Calculated properties

clean Si(100)-p(2×2) with buckled dimers vs. amorphous SiO2 with 4.1 OH/nm², initial uptake of AsH3 with no inhibitor, precursor at 10 Pa by transition-state theory on r²SCAN+rVV10 (no better than guessing on published processes) (remark: this method missed its lab check on sticking probabilities; first steps on ideal surfaces, not a film's selectivity; one patch of a glass that a learned potential made; the limits are for a further step that takes 1 s or no time; the slab has a lower form; this approach missed its lab check on selectivity) → lower bound for the base-10 logarithm of the ratio of uptake rates on clean, unterminated Si versus SiO2 at 400 °C 16.6, lower bound for the base-10 logarithm of the ratio of uptake rates on clean, unterminated Si versus SiO2 at 500 °C 13.9, lower bound for the base-10 logarithm of the ratio of uptake rates on clean, unterminated Si versus SiO2 at 600 °C 10.8, upper limit at 400 °C of log10(uptake rate on bare Si / uptake rate on SiO2) 20.5, upper limit at 500 °C of log10(uptake rate on bare Si / uptake rate on SiO2) 17.3, upper limit at 600 °C of log10(uptake rate on bare Si / uptake rate on SiO2) 16.3